DFT results

## rupture of the Ge–O linkage of Ge(OH)3-OH by HF acting together with H3O⁺ in water, with 3 extra water molecules treated explicitly, 1 mol L⁻¹ preassembled etchant, via an associative pathway
ωB97M-V/C-PCM//B3LYP-D4 results
remark: this method missed its lab check; the change with temperature is unreliable
log10 of the Eyring rate constant per bond (s⁻¹) at 80 °C and 1 M preassociated etchant: 4.9